Simulation summary

r2SCAN + Kubo-Greenwood on PBEsol geometries run on cubic Rh in Fm-3m, No. 225, Ru randomly substituted for Rh, concentration of 12.0 per 100 host sites, no thermal vibrations, isotropic average finished: residual electrical resistivity = 5.3 μΩ cm, specific residual resistivity of the defects ρ0/c = 0.44 μΩ cm per % of sites
r2SCAN + Kubo-Greenwood on PBEsol geometries run on RhAl in Pm-3m, randomly placed Ni atoms on Rh sites, 11.8 per 100 lattice sites, or 24% of the Rh sites, atoms at rest, averaged over directions finished: residual electrical resistivity = 37.2 μΩ cm, specific residual resistivity of the defects ρ0/c = 3.2 μΩ cm per % of sites
PBEsol + Kubo-Greenwood run on cubic Al in Fm-3m, No. 225, Ru randomly substituted for Al, concentration of 12.0 per 100 host sites, no thermal vibrations, isotropic average finished: residual electrical resistivity = 69.5 μΩ cm, specific residual resistivity of the defects ρ0/c = 5.8 μΩ cm per % of sites